When Cu as a dilute alloying solute in ordered Zr0.25Ti0.75N in Pm-3m is calculated with r²SCAN (remark: it replaces Ti; with a chemical potential of -2.86 eV for the replaced atom), the heat of solution from its element is 1.21 eV. When a (1 0 0)-oriented YWN2 surface in Pnma (N-terminated, with N beneath) is calculated with r²SCAN, the work function is 4.59 eV. When a (11-20)-oriented Ca2ZrSnO6 surface in R3 (O-terminated, with O and O beneath) is calculated with r²SCAN, the mean surface energy is 1.38 J/m², the filled surface states above valence top is 0.59 eV, the empty surface states below conduction bottom is 1.04 eV and the mean tensile surface stress averaged over directions is 1.8 N/m. We ran r²SCAN on the (103) surface of NdRu2Ge2 in I4/mmm (ending in Ru over Ge) and found that its tensile surface stress averaged over directions is 0.7 N/m. When Al on Ge's site in SnGe3O8 in Immm (site 4f at 0.25 0.5 0) is calculated with r2SCAN with HSE06 band edges (remark: further charges may be stable), the emission width at 300 K (electron capture at charge 0) is 0.68 eV. When a fluorine vacancy in BaSr2GaO4F in I4/mcm is calculated with r2SCAN with HSE06 band edges, the zero phonon line (hole capture at charge 0) is 3.64 eV, the relaxation energy (hole capture at charge 0) is 0.96 eV, the mean phonon energy (hole capture at charge 0) is 41 meV, the lower bound on the Huang Rhys factor (hole capture at charge 0) is 23.2, the classical barrier to nonradiative capture (hole capture at charge 0) is 1.87 eV and the emission peak if radiative (hole capture at charge 0) is 2.68 eV. We ran r2SCAN with HSE06 band edges on interstitial O in β-Si3N4 in P63/m and found that its transition level above valence band (-1/-2) is 2.59 eV and its transition level below conduction band (-1/-2) is 3.18 eV. When a (2 1 1)-oriented AuAlSe2 surface in P4_2/m (Al-terminated, with Se beneath, from the bulk band edges) is calculated with HSE, the electron affinity is 3.22 eV. When the (0001) surface of BaAg2MnV2O8 in P-3 (ending in half a plane of Ba over O) is calculated with r2SCAN+U, the outer atoms move out from slab middle (Ba) is -0.27 Å. When a (1 1 0) slab of magnesium nitride (Mg3N2) in Ia-3 (Mg3N-terminated, with 2 N beneath and, on the other side, Mg2N-terminated, with Mg2N2 beneath) is calculated with r²SCAN, the mean surface energy is 1.62 J/m², the filled surface states above valence top is 0.41 eV, the empty surface states below conduction bottom is 0.43 eV and the mean tensile surface stress averaged over directions is 0.4 N/m. When a (1 0 -1)-oriented GdTa3O9 surface in P2_1/m (Gd-terminated, with 2 O beneath, from the bulk band edges) is calculated with HSE, the electron affinity is 2.15 eV. When Ag2Ta4O11 in R-3c is calculated with r2SCAN with HSE06 band edges, the n type limit below conduction band is 2.11 eV. When N on O's site in Ba2ScSbO6 in Fm-3m is calculated with HSE, the transition level above valence band (+1/0) is 1.24 eV, the transition level below conduction band (+1/0) is 4.11 eV, the transition level above valence band (0/-1) is 2.13 eV and the transition level below conduction band (0/-1) is 3.21 eV. We ran r²SCAN on the vacancy-nitrogen pair (V_{O}–N_{O}) in m-hafnium oxide (remark: the host may rearrange around N_O–v_O(+5)) and found that its transition level above valence band (+5/+4) is 0.14 eV. When a (10-11)-oriented Mg3BiSb surface in P3m1 (Mg-terminated, with Bi beneath, from the bulk band edges) is calculated with r2SCAN+rVV10, the ionization energy is 3.67 eV. When the hafnium-calcium pair (Hf_{Ga}–Ca_{Ga}) in β-gallium oxide is calculated with HSE, the binding energy (positive if they attract) (Fermi level at the host's own trapped hole's level) is 0.07 eV, the binding energy (positive if they attract) (Fermi level at mid-gap) is 0.55 eV, the binding energy (positive if they attract) (Fermi level at the conduction band's bottom) is 0.55 eV and the binding energy (positive if they attract) (between neutral defects) is 3.97 eV.